{"formula": "Ga2AlPAs2", "sg": "P3m1", "case": "-0.5% biaxial strain in the (0001) plane", "xc": "PBE", "frequency of the lowest Γ-point optical mode (negative values denote imaginary frequencies) [cm^-1]": 60.01}
{"formula": "Ag3Y", "sg": "Fm-3m, no. 225", "case": "using the YCd3 cell parameters", "xc": "PBE", "calculated energy gap [eV]": 0.00}
{"formula": "AlGaSb2", "sg": "R3m, no. 160", "measured": "Al0.5Ga0.5Sb (alloy, F-43m): Knoop hardness = 335 kgf/mm² (polycrystal)", "xc": "AM05", "elastic constant C33 [GPa]": 104.2, "elastic constant C44 [GPa]": 27.84, "ν_VRH": 0.249, "calculated Vickers hardness (empirical relation) [GPa]": 4.726, "longitudinal wave velocity of the polycrystalline aggregate [km/s]": 4.412, "polycrystalline shear wave velocity [km/s]": 2.551}
{"formula": "Zr3HfN4", "sg": "R-3m, no. 166", "case": "using the HfTi3N4 cell parameters", "xc": "PW91", "DOS within ~0.2 eV of EF [states/eV per atom]": 0.260}
{"formula": "GeSnS2Se2", "case": "2D slab, strained +2.4% along both in-plane axes", "xc": "PBE+D3(BJ)", "electron effective mass [m₀]": 0.33}
{"formula": "demicheleite-(Br) (BiSBr)", "case": "(100) biaxial strain, ε = -4.5%", "xc": "PBE+D3", "E_strain [meV atom⁻¹]": 26.93, "⟨σ∥⟩ (tension positive) [GPa]": -3.767}
{"formula": "FeCo3", "sg": "P-3m1, no. 164", "xc": "EAM (force field)", "frequency of the lowest Γ-point optical mode (negative values denote imaginary frequencies) [cm^-1]": 84.49}
{"formula": "hcp Sn", "xc": "optB88-vdW", "frequency of the lowest Γ-point optical mode (negative values denote imaginary frequencies) [cm^-1]": 29.86}
{"formula": "Pt3Zr2Se10", "sg": "P-3m1, no. 164", "xc": "PBE", "remark": "doubtful: it includes the strain energy of another functional's geometry", "ΔHf [eV per atom]": -0.75}
{"formula": "Ni2Ge", "sg": "P63/mmc, no. 194", "case": "(0001) biaxial strain, ε = +1%", "xc": "WC", "atomic volume [Å³ per atom]": 11.7}
{"formula": "PtIrNbW", "sg": "Pmm2, no. 25", "xc": "r2SCAN", "atomic volume [Å³ per atom]": 15.5}
{"formula": "HfWC2", "sg": "P-6m2, no. 187", "xc": "SCAN", "calculated energy gap [eV]": 0.00}
{"formula": "SnSi2", "sg": "P-3m1", "xc": "PET-MAD-S 1.6 (machine-learned potential)", "atomic volume [Å³ per atom]": 24.8}
{"formula": "W2ZnCdO8", "sg": "P2, no. 3", "case": "+1.6% (100) biaxial strain, out-of-plane dimension fixed", "xc": "PBEsol", "remark": "doubtful", "hole effective mass mh* harmonically averaged over directions [m₀]": 1.159}
{"formula": "PtPdTe2", "sg": "P-3m1, no. 164", "xc": "SevenNet-0 (machine-learned potential)", "elastic constant C44 [GPa]": 7.11, "ν_VRH": 0.460, "longitudinal wave velocity of the polycrystalline aggregate [km/s]": 3.321, "polycrystalline shear wave velocity [km/s]": 0.901, "Debye temperature (elastic) [K]": 108.6}
{"formula": "CuO2", "sg": "Fd-3m, no. 227", "xc": "PBE", "remark": "doubtful", "ΔHf [eV per atom]": 0.02}
{"formula": "TlSbSeTe", "sg": "Pmm2, no. 25", "xc": "rVV10", "calculated energy gap [eV]": 0.00}
{"formula": "CdZn2S3", "sg": "P3m1", "xc": "LDA", "bulk modulus B0 [GPa]": 77}
{"formula": "InN", "sg": "F-43m", "measured": "InN (P63mc): Vickers hardness = 11.2 GPa", "xc": "PBE+SOC", "isotropic shear modulus μ (Hill approximation) [GPa]": 47.68, "VRH-averaged elastic modulus E [GPa]": 125.1, "energy difference ΔE with respect to the wurtzite phase [meV atom⁻¹]": 9.81, "ν_VRH": 0.312, "calculated Vickers hardness (empirical relation) [GPa]": 7.199, "longitudinal wave velocity of the polycrystalline aggregate [km/s]": 5.179}
{"formula": "In3NAs2", "sg": "Imm2, no. 44", "xc": "PET-OMat-S (machine-learned potential)", "atomic volume [Å³ per atom]": 24.3}
{"formula": "Ti2BaSrO6", "sg": "P4/mmm, no. 123", "xc": "PBEsol", "remark": "doubtful", "hole effective mass mh* harmonically averaged over directions [m₀]": 1.147}
{"formula": "InRbBr4", "sg": "P21/c, no. 14", "xc": "PET-OMat-S (machine-learned potential)", "remark": "without LO-TO splitting", "highest-frequency Γ mode without LO–TO splitting [cm^-1]": 217}
{"formula": "In3AlSb4", "sg": "Pmmm", "xc": "rSCAN", "remark": "doubtful: it includes the strain energy of another functional's geometry", "ΔHf [eV per atom]": 0.13}
{"formula": "HfZr3O8", "sg": "P-4m2", "case": "+2.4% uniaxial strain along [110]", "xc": "PBEsol", "remark": "doubtful", "hole effective mass mh* harmonically averaged over directions [m₀]": 1.385}